Calculated properties

With PBEsol, we obtain for NbRuFe₄ in F4̄3m a magnetization M of 0.96 μB per atom. Calculations on ordered Zr₂Si₀.₅Ge₀.₅ in Imma with PBEsol yield a DOS within ~0.4 eV of EF of 0.697 states/eV per atom, a Hill shear modulus of 59.93 GPa, a Hill-averaged Young's modulus of 155.3 GPa, a ν (Hill average) of 0.295, an aggregate compressional wave velocity VP of 5.557 km/s and an isotropic aggregate VS of 2.995 km/s. Calculations on CsZnAs in C2/m (external pressure of 2 GPa) with PBEsol yield a V/N of 29.0 Å3/atom. With r2SCAN+D3(BJ), we obtain for Al₂BP₂As in I4̄m2 (-1% [100] uniaxial strain) a calculated direct gap Eg,dir of 1.032 eV.